Calculated properties

Within GGA-PBEsol, a nickel atom occupying a copper lattice site (Ni_Cu) (7-fold site) in SrCuBi [R3m] (1 in 8) is found to have a density of states N(E) averaged over approximately EF ± 0.4 eV of 0.273 states/eV per atom.